Computed values

H-covered GaP(001)-2×2, neutral Te atom on P's site, one hydrogen bonded to each dimer, in-plane cell area 1.18 nm² / r²SCAN+rVV10 (remark: this method missed its lab check) / ΔE_seg, 9th → 3rd atomic layer (< 0 if favourable): -0.39 eV / segregation energy from the ninth to the fifth atomic layer (negative if favorable): -0.08 eV / ΔE(9→7) for segregation between atomic layers (negative if favourable): -0.09 eV